At the r²SCAN level, a Fe substitutional on B (Fe_{B}) in cubic boron nitride (charge state -2, 3 unpaired electrons) shows a Fe off-centering distance d_off of 0.01 Å.